Simulation summary

formula & space group & functional & excess of the least direct gap over the band gap by DD-r2SCANH [eV] \\
\hline
zinc-blende cadmium(II) selenide & - & DD-r2SCANH with spin-orbit coupling & 0.00 \\
monoclinic thorium titanate & C2/c & DD-r2SCANH with spin-orbit coupling & 0.14 \\
In5As3S3 & Pmm2 & DD-r2SCANH with spin-orbit coupling & 0.00 \\
orthorhombic barium zinc oxide (BaZn2O3) & Immm & DD-r2SCANH with spin-orbit coupling & 0.55 \\
Ba2SnS4 & P21/c & DD-r2SCANH with spin-orbit coupling & 0.00 \\
chalcopyrite AgAlS2 & I-42d & DD-r2SCANH with spin-orbit coupling & 0.00 \\
monoclinic potassium copper thorium sulfide (K2Cu2ThS4) & C2/m & DD-r2SCANH with spin-orbit coupling & 0.00 \\
LaSiO3F & P-62c & DD-r2SCANH with spin-orbit coupling & 0.10 \\